DFT results

the reaction C2H4* → CH2CH* + H* on Mo/N-terminated β-Mo2N(001)
functional: r²SCAN+rVV10//rev-vdW-DF2
remark: the same calculation in rev-vdW-DF2 missed its lab check
activation energy from the adsorbed reactant: 0.61 eV
TS energy vs. gas-phase reactant: -1.08 eV

gas-phase dissociative ionization e⁻ + MoMeCl3 → MoMeCl2 + Cl⁺ + 2 e⁻
functional: ωB97M-V//ωB97X-D3(BJ)
remark: not checked against measurements
thermochemical reaction threshold ΔE(0 K): 16.67 eV

hydroxylated wurtzite ZnO(0001), with 5.6 bridging OH per nm², 1.08 nm² slab cell
functional: r²SCAN+rVV10
remark: the polar slab has an unscreened field
E_VBM − E_vac of the slab: -4.23 eV
conduction band edge position of the slab vs. vacuum: -2.66 eV

BN(C(CH3)(NCH3))(CH3) adsorbed at the (111) facet of Cu
functional: rev-vdW-DF2
remark: this method missed its lab check
formation energy relative to BH3(g), NH3(g), CH4(g) and H2(g): 2.75 eV

Ga-doped SiGe (F-43m, 8.7×10²⁰ cm⁻³, 3.7% of Si sites substituted), atomically ordered alloy, neutral dopants on a regular lattice, r2SCAN cell of the dopant-free crystal, SOC off
functional: r²SCAN
remark: the same calculation in HSE06 missed its lab check
optical effective mass of the undoped host at the same hole concentration in the rigid-band approximation: 0.325 m_e
unscreened plasma energy Ep for an equal density of holes in the frozen band structure of the undoped crystal: 1.92 eV

a-Al2O3 with a surface OH coverage of 7.2 per nm², reaction Mo(cht)(CO)3 → Mo(cht)(CO)2* + CO (Mo(cht)(CO)3 = tricarbonyl(cycloheptatriene)molybdenum) at a full inhibitor layer of ethanol (bound by EtOH + OH* → C2H5O* + H2O; 5.4 per nm²), less one molecule per cell,, in-plane cell area 1.11 nm²
functional: r²SCAN+rVV10
remark: not checked against measurements; from a constrained structure, not a true saddle; one patch of a glass that a learned potential made; the slab has a lower form
apparent barrier (transition state vs. separated reactants): 2.35 eV
reaction barrier from the adsorbed state: 3.30 eV
transition-state destabilization by the inhibitor (positive if raised), inhibited minus uninhibited surface at their respective best sites: 2.15 eV

AlAs (110) surface, otherwise clean, reaction C2H5* → H* + C2H4(g) (β-hydride elimination; the group's β H atom goes to a surface As atom that is bonded to its site) at two bonded surface atoms (Al-C2H5 and bare As), in-plane supercell area 1.36 nm²
functional: r²SCAN+rVV10
Bader atomic charge Q(As) of the reacting atom in the transition-state structure: -1.44 e
Bader atomic charge Q(Al) of the reacting atom in the transition-state structure: 2.15 e
Bader atomic charge Q(H) of the reacting atom in the transition-state structure: -0.08 e

near-interface N dangling bond back-bonded to three Ga atoms in Al2O3/GaN(0001), 1.1 Å into the GaN from interface 2, the N face, (000-1), of GaN against Al2O3, total charge +1, reaction: among the atoms of N-H + H on an anion, a step that breaks N-H, Al-O, Al-O, Al-O and O-H and forms N-H, Al-O, O-Al, Al-O and O-H
functional: r²SCAN
remark: one path at one site in one model; a more direct path may be much lower; not checked against measurements
transition-state energy relative to an isolated neutral dangling bond, gas-phase H2 and a hole at the valence-band maximum of GaN: -1.84 eV

solid Sn(C6H12NS2)2(C4H9)2 (C6H12NS2 has SMILES CCCCN(C)C(=S)[S-], C4H9 has SMILES [CH2-]CCC), molecular solid, space group: C2/c, formula units per primitive cell: 2
functional: PBE0-D4//rev-vdW-DF2
remark: the same calculation in rev-vdW-DF2 missed its lab check on differences between like compounds; melting and decomposition are ignored; this method overstates metal-organics' vapor pressures, on average over tenfold
log₁₀(P_sat/Pa) at 25 °C: -8.0
log₁₀(P_sat/Pa) at 225 °C: 3.5
log₁₀(P_sat/Pa) at 275 °C: 5.1
log₁₀(P_sat/Pa) at 325 °C: 6.3
sublimation point at 1 Torr: 460 K

amorphous InGaZnO4 of low density (5.24 g/cm³), O atom (bonded to 1 In, 1 Ga and 1 Zn; 2.14 Å from the defect) at interstitial H (charge +1; as a hydroxyl; nearest metals In at 2.8 Å, Zn at 2.9 Å, In at 3.0 Å, Zn at 3.0 Å and In at 3.1 Å)
functional: r²SCAN
remark: not checked against measurements; a learned potential made the glass; includes a lasting rearrangement of the glass; without the cell's charged background, about 0.2 eV higher per unit of positive charge; with the core hole its sign may differ
O 1s BE shift (initial state only) vs. mean O BE of the defect-free film: 0.27 eV
defect-induced initial-state shift in the O 1s binding energy of the same atom: 0.65 eV

orthorhombic TiSi2 (#70), Ti-site vacancy (V_Ti), a shortest, b intermediate, c longest
functional: RPBE + transition-state theory with r²SCAN vibrations
remark: the same calculation in r2SCAN missed its lab check on diffusion in compounds
base-10 logarithm of the c-axis defect diffusivity in cm²/s at 300 °C: -31.5

bare (110)-oriented molybdenum surface, N atom (in C6H16NSi; bonded to 2 C and Si) of reacted SiH3(NiPr2) (split into C6H16NSi (on Mo) and H (on Mo)), coverage 0.89 × 10¹⁴ cm⁻²
functional: r²SCAN on r²SCAN+rVV10 geometries
remark: other products may be lower
initial-state Bader charge of N (no core hole): -1.55 e
Bader charge on core-ionised N, counting the hole's positive charge: -1.35 e
extra electrons in the adsorbate's Bader volumes with the core hole relative to the ground state (overestimate of charge transfer): 0.66

corundum-type Ga2O3, substitutional C impurity at the Ga site (C_Ga), charge state +1, C relaxed off-center
functional: HSE
distance r(C–O) to the 3 nearest O atoms adjacent to C or to its site before relaxation: 1.29 angstrom
C–O stretching force constant for the 3 nearest O atoms among the neighbors of C and of its initial site: 31.2 eV/Å²
d(C–O) for the 4th–6th nearest O atoms among those neighbouring C or its original site: 2.88 angstrom
C–O stretching force constant for the 4th to 6th nearest O among the neighbors of C and of its initial site: -0.7 eV/Å²

a-In–Ga–Zn–O with cation ratio In:Ga:Zn = 1:1:2, O atom (neighbours Ga at 1.89 Å (which has 4 O), Zn at 1.97 Å (4 O), Zn at 2.01 Å (4 O), Zn at 2.04 Å (4 O); 2.21 Å from the defect) at an O vacancy (charge +2; the missing O was bonded to 2 Ga and 1 Zn; nearest metals Ga at 1.7 Å, Zn at 1.9 Å, Ga at 1.9 Å, Zn at 3.3 Å and In at 3.3 Å)
functional: r²SCAN
remark: not checked against measurements; a learned potential made the glass; the structure isn't a minimum in HSE06; includes a lasting rearrangement of the glass; without the cell's charged background, about 0.2 eV higher per unit of positive charge; with the core hole its sign may differ
O 1s BE shift (initial state only) vs. mean O BE of the defect-free film: 0.96 eV
defect-induced initial-state shift in the O 1s binding energy of the same atom: 0.87 eV

a-In–Ga–Zn–O with cation ratio In:Ga:Zn = 5:1:6, Zn atom (bonded to 4 O; 3.77 Å from the defect) at an O vacancy holding one H (charge +1; as H on metal; the missing O was bonded to 2 In and 2 Zn; nearest metals Zn at 1.9 Å, In at 2.0 Å, In at 2.2 Å, Zn at 2.4 Å and Zn at 3.0 Å)
functional: r²SCAN
remark: such values missed their lab check; a learned potential made the glass
⁶⁷Zn NMR quadrupolar coupling parameter C_Q: 18.5 MHz
quadrupolar asymmetry: 0.29

electron-impact ion-pair formation from gas-phase SeO2(OH)2 giving SeO(OH)2⁺ and O⁻
functional: ωB97M-V//ωB97X-D3(BJ)
remark: not checked against measurements; unsure, as CCSD(T) disagrees
thermochemical reaction threshold ΔE(0 K): 11.41 eV